Computed values

[r²SCAN] Ho3Ir2Ge3 (space group Cmcm): Ho 5d PDOS per atom integrated over occupied states = 2.1, occupied Ho 5d band center relative to the Fermi level = -2.70 eV, Ir 5d PDOS per atom integrated over occupied states = 8.1, occupied Ir 5d band center relative to the Fermi level = -2.85 eV, Ge 4s PDOS per atom integrated over occupied states = 1.3, occupied Ge 4s band center relative to the Fermi level = -9.12 eV
[r²SCAN] NbWFe4 (space group F-43m): μ_Nb = -0.08 Bohr magnetons, μ_W = 0.20 Bohr magnetons, μ_Fe = 2.53 Bohr magnetons
[r²SCAN] Zn2MnAl3S8 (space group R-3m): N(E_F) = 0.16 per eV per atom
[r²SCAN+rVV10] Ag6SbBr12 (space group R-3): average net Bader charge per Ag atom = 0.60 e, average net Bader charge per Sb atom = 1.47 e, average net Bader charge per Br atom = -0.42 e
[r²SCAN] Sc3TeSe (space group P21/m): formation energy from the elements = -1.20 eV/atom
[r²SCAN] Sr2Fe2Ge2N (space group C2/m) (remark: metallic, and in good metals electrons carry most of the heat): Pugh ratio (K/G) = 1.44, longitudinal sound velocity v_L = 4.47 km/s, shear-wave speed c_s = 2.68 km/s, average sound velocity = 2.97 km/s, θ_D = 328 K, lower limit of lattice thermal conductivity = 0.75 W m⁻¹ K⁻¹
[r²SCAN] Ba2Ir2Sn2N (space group C2/m), iridium-193 Mössbauer spectra: Ir Mössbauer shift δ (w.r.t. Ir metal) = 0.72 mm/s
[r²SCAN] Ta2Nb5V (space group I4/mmm): G-modulus = 43.8 GPa, Young's modulus E = 121 GPa, ν = 0.38, ρ = 10.3 g cm⁻³, hydrostatic bulk modulus = 168 GPa, A^U = 0.32
[r²SCAN] ZrTaNb14 (space group Cmmm): ε_1 at 633 nm = -3.7, dielectric loss factor ε″ at 633 nm wavelength = 15
[r²SCAN] Sr2NiAuAs2 (space group P-6m2): volume per atom = 23.4 Å3/atom
[r²SCAN+rVV10] RbCuRuCl6 (space group C2): distance between the nearest ruthenium and chlorine atoms = 2.31 Å, distance between the nearest copper and chlorine atoms = 2.32 Å, distance between the nearest rubidium and chlorine atoms = 3.21 Å
[r²SCAN] Mg6CuAg5 (space group Cmmm): average QTAIM atomic volume of Mg = 6.2 Å3, average QTAIM atomic volume of Cu = 26.1 Å3, average QTAIM atomic volume of Ag = 29.5 Å3